First-principles data

r2SCAN predicts that an extra Cl atom in amorphous Ru80P20 (mean over cells, at the most stable site) (remark: a most stable site has a host atom moved to another place, and a lower one may have been missed; a learned potential made the glass) has a distance from Cl to the nearest host atom of 2.32 angstrom and a number of nearest neighbours of Cl of 6.